DFT results

PBEsol on HSE06 geometries predicts that O replacing N adjacent to Zr replacing Al (O<sub>N</sub>–Zr<sub>Al</sub>) in wurtzite AlN (space group P6<sub>3</sub>mc) (charge -1, spin 1/2, about Cs symmetry, nucleus: Al with 4 N at 1.87 to 1.89 Å, 2.95 Å from the atom with the most spin, mean of 2 alike) (remark: the isotropic part lacks core polarization) has an a<sub>iso</sub>(²⁷Al) of 11.1 MHz and an axial part b of the aluminum-27 hyperfine interaction (A∥ = A<sub>iso</sub> + 2b) of 1.21 MHz.